Task: estimate the harmonic transition-state theory on optB88-vdW//rev-vdW-DF2 result for the reaction NiCl2* → NiCl* + Cl* on Al/Ni-terminated NiAl(110) precovered with 12.8 Al per nm² (0.94 nm² cell) (remark: the same calculation in rev-vdW-DF2 missed its lab check on clean surfaces' barriers; it may split as it lands).
Answer: log10 k$_{f}$(200 °C) in s⁻¹ 6.3, log10 k$_{f}$(300 °C) in s⁻¹ 7.4 and log10 k$_{f}$(400 °C) in s⁻¹ 8.2

Task: estimate the harmonic transition-state theory on optB88-vdW//rev-vdW-DF2 result for HCHO(ads) → HCO(ads) + H(ads) on Ir(111) at a CO precoverage of 7.8 nm⁻² (supercell area of 1.03 nm²) (remark: the same calculation in rev-vdW-DF2 missed its lab check on clean surfaces' barriers; the layer rearranges into a higher form than its reference, and a lower one may exist; the saddle is mainly another motion than the bond's breaking).
Answer: log10 k$_{f}$(200 °C) in s⁻¹ 10.8, log10 k$_{f}$(300 °C) in s⁻¹ 11.1, log10 k$_{f}$(400 °C) in s⁻¹ 11.3 and 300 °C reverse rate constant per site at unit coverages, log10(k/s⁻¹) 5.9

Q: What does harmonic transition-state theory on r2SCAN+rVV10//rev-vdW-DF2 give for the reaction MoH2(EtCp)2* → MoH2(cyclo[C(CHCH3)CHCHCHCH])(EtCp)* + H* on Mo(110) precovered with 1.7 (EtCp) per nm² (1.75 nm² cell) (remark: the same calculation in rev-vdW-DF2 missed its lab check on clean surfaces' barriers; an adsorbate's ring lies on the surface, and has nearly left its metal; may be too fast, as any rise to the separated fragments isn't counted)?
A: The log10 k$_{f}$(200 °C) in s⁻¹ is 6.1, the log10 k$_{f}$(300 °C) in s⁻¹ is 7.3 and the log10 k$_{f}$(400 °C) in s⁻¹ is 8.1.

Q: What does harmonic transition-state theory on RPBE//rev-vdW-DF2 give for the reaction Ni(acac)2* + O* → Ni(acac)* + CH3C(O)2CHC(CH3)O* on Ni(111) (acac: acetylacetonate)?
A: The log₁₀(k$_{1}$/s⁻¹), forward step, per site with θ = 1 for each adsorbed reactant, T = 200 °C is -0.1, the log₁₀(k$_{1}$/s⁻¹), forward step, per site with θ = 1 for each adsorbed reactant, T = 300 °C is 2.4, the log₁₀(k$_{1}$/s⁻¹), forward step, per site with θ = 1 for each adsorbed reactant, T = 400 °C is 4.2 and the 300 °C reverse rate constant per site at unit coverages, log10(k/s⁻¹) is 1.9.

Task: estimate the harmonic transition-state theory on RPBE//rev-vdW-DF2 result for adsorbed CH$_{3}$CH(CH$_{3}$)NH$_{2}$ → adsorbed CH$_{3}$CH(CH$_{3}$)NH + adsorbed H on η2-CuAl(001) with Al/Cu termination, lattice axes labelled so that b < c < a.
Answer: log10 k$_{f}$(200 °C) in s⁻¹ 3.5, log10 k$_{f}$(300 °C) in s⁻¹ 5.2, log10 k$_{f}$(400 °C) in s⁻¹ 6.4, 300 °C reverse rate constant per site at unit coverages, log10(k/s⁻¹) 3.0 and log10 of the reactive sticking probability at 300 °C -6.3

Task: estimate the harmonic transition-state theory on optB88-vdW//rev-vdW-DF2 result for the dissociation of adsorbed NH$_{3}$ into NH$_{2}$* and H* on Rh(111) bearing 1.3 hexafluoroacetylacetonate per nm² (1.57 nm² cell, hfac: hexafluoroacetylacetonate) (remark: the same calculation in rev-vdW-DF2 missed its lab check on clean surfaces' barriers).
Answer: log10 k$_{f}$(200 °C) in s⁻¹ -4.3, log10 k$_{f}$(300 °C) in s⁻¹ -1.3, log10 k$_{f}$(400 °C) in s⁻¹ 0.9 and 300 °C reverse rate constant per site at unit coverages, log10(k/s⁻¹) 2.3

Q: What does harmonic transition-state theory on optB88-vdW//rev-vdW-DF2 give for the reaction Ru(cymene)(chd)* + O* → Ru(cyclo[CH2CHCHCHCHCH])(cymene)* + OH* on Ru(10-15) precovered with 5.9 O per nm² (1.69 nm² cell, chd: 1,3-cyclohexadiene, cymene: p-cymene) (remark: the same calculation in rev-vdW-DF2 missed its lab check on clean surfaces' barriers; the layer rearranges into a higher form than its reference, and a lower one may exist; an adsorbate's ring lies on the surface, and has nearly left its metal; an adsorbed state may be short-lived; it may split as it lands; the barrier may be far too high, as the path may not begin at the reactant's lowest pose; the search may have missed a lower arrangement of the layer; may be too fast, as any rise to the separated fragments isn't counted)?
A: The log₁₀(k$_{1}$/s⁻¹), forward step, per site with θ = 1 for each adsorbed reactant, T = 200 °C is -2.7, the log₁₀(k$_{1}$/s⁻¹), forward step, per site with θ = 1 for each adsorbed reactant, T = 300 °C is 0.1 and the log₁₀(k$_{1}$/s⁻¹), forward step, per site with θ = 1 for each adsorbed reactant, T = 400 °C is 2.0.

Task: estimate the harmonic transition-state theory on rev-vdW-DF2 result for Mo(PF$_{3}$)$_{6}$* splitting into Mo(PF$_{3}$)$_{5}$* and PF$_{3}$* on the (112) facet of tetragonal MoSi$_{2}$, Si-terminated, with 3.6 I per nm² preadsorbed (supercell area of 1.65 nm²) (remark: this method missed its lab check on clean surfaces' barriers; the surface itself rearranges; only an estimate, as no saddle converged; may be too fast, as any rise to the separated fragments isn't counted).
Answer: log10 k$_{f}$(200 °C) in s⁻¹ -21.1, log10 k$_{f}$(300 °C) in s⁻¹ -15.6, log10 k$_{f}$(400 °C) in s⁻¹ -11.8 and log10 of the reactive sticking probability at 300 °C, assuming no blocking by the layer -28.2

Q: What does harmonic transition-state theory on r2SCAN+rVV10//rev-vdW-DF2 give for the surface reaction Si$_{2}$Cl$_{6}$* → SiCl$_{2}$SiCl$_{3}$* + Cl* over Si-terminated CoSi$_{2}$(111) with a preadsorbed Cl density of 8.1 per nm² (supercell area of 1.12 nm²) (remark: the same calculation in rev-vdW-DF2 missed its lab check on clean surfaces' barriers; the surface itself rearranges; the saddle has no imaginary mode on a rigid slab; the layer rearranges into a higher form than its reference, and a lower one may exist; the saddle is mainly another motion than the bond's breaking; may be too fast, as any rise to the separated fragments isn't counted)?
A: The log10 k$_{f}$(200 °C) in s⁻¹ is -33.1, the log10 k$_{f}$(300 °C) in s⁻¹ is -25.3 and the log10 k$_{f}$(400 °C) in s⁻¹ is -19.8.

Q: What does harmonic transition-state theory on r2SCAN+rVV10//rev-vdW-DF2 give for the reaction H2O* + I* → HI* + OH* on Al/Cu-terminated θ-CuAl2(101) (remark: the same calculation in rev-vdW-DF2 missed its lab check on barriers)?
A: The log₁₀(k$_{1}$/s⁻¹), forward step, per site with θ = 1 for each adsorbed reactant, T = 200 °C is 3.3, the log₁₀(k$_{1}$/s⁻¹), forward step, per site with θ = 1 for each adsorbed reactant, T = 300 °C is 4.9, the log₁₀(k$_{1}$/s⁻¹), forward step, per site with θ = 1 for each adsorbed reactant, T = 400 °C is 6.0 and the 300 °C reverse rate constant per site at unit coverages, log10(k/s⁻¹) is 11.4.

Task: estimate the harmonic transition-state theory on r2SCAN+rVV10//rev-vdW-DF2 result for the bond-breaking step that turns adsorbed C$_{2}$H$_{5}$ into adsorbed CH$_{3}$CH plus hydrogen adatom on Al/Ru-terminated RuAl(110) (remark: the same calculation in rev-vdW-DF2 missed its lab check on barriers; the slab's lower magnetic state isn't used).
Answer: log10 k$_{f}$(200 °C) in s⁻¹ 11.8, log10 k$_{f}$(300 °C) in s⁻¹ 12.0, log10 k$_{f}$(400 °C) in s⁻¹ 12.2 and 300 °C reverse rate constant per site at unit coverages, log10(k/s⁻¹) 7.6

Task: estimate the harmonic transition-state theory on r2SCAN+rVV10//rev-vdW-DF2 result for surface Co(CO)$_{3}$(NO) splitting into Co(CO)$_{3}$ and NO, all adsorbed, on Co/Si-terminated CoSi(100) precovered with 12.8 H per nm² (supercell area of 1.17 nm²) (remark: the same calculation in rev-vdW-DF2 missed its lab check on clean surfaces' barriers; the layer rearranges into a higher form than its reference, and a lower one may exist; an adsorbed state may be short-lived; it may split as it lands; only an estimate, as no saddle converged; the slab's lower magnetic state isn't used; may be too fast, as any rise to the separated fragments isn't counted; further bonds break past the saddle).
Answer: log10 k$_{f}$(200 °C) in s⁻¹ 3.3, log10 k$_{f}$(300 °C) in s⁻¹ 5.1 and log10 k$_{f}$(400 °C) in s⁻¹ 6.3